First-principles data

rhombohedral Al3In2As4Sb (space group R3m), -0.8% [11-20] uniaxial strain
functional: PBEsol
average Poisson strain: 0.212 %

barium monoferrite (Fe2BaS4), +1.6% biaxial strain parallel to (001)
functional: AM05
calculated VBM–CBM gap: 0.4 eV

orthorhombic Ti2VZrSi4 (space group Cmmm)
functional: PET-OMat-S (machine-learned potential)
G_VRH: 32.86 GPa
Hill-averaged Young's modulus: 90.82 GPa

orthorhombic NiPtCo3Fe5 (space group Amm2), +2% biaxial strain parallel to (001)
functional: LDA (VWN)
N(E) within ~0.2 eV of E_F: 1.233 states/eV per atom
near-E_F spin polarization: -23.00 %
maximum site-projected spin moment: 2.604 Bohr magnetons

monoclinic V2LiO4 (space group P2/m)
functional: vdW-DF
maximum site-projected spin moment: 1.550 Bohr magnetons
structural energy difference relative to the P21/m form: 4.85 meV per atom

tetragonal Cu2CaSi2 (space group I4/mmm), at p = 2 GPa
functional: LDA
volume change: -1.750 %

orthorhombic Ti2HfPb3O9 (space group Cmmm)
functional: PBE
unit-cell edge length a: 5.702 angstrom
lattice parameter b: 17.10 angstrom
c lattice constant: 4.052 angstrom
ρ_calc: 8.744 g/cm^3
average distance from each atom to its closest neighbor: 2.112 angstrom

normal spinel SnMg2O4 (space group Fd-3m)
functional: PBEsol+D3(BJ)
calculated minimum direct band gap: 2.100 eV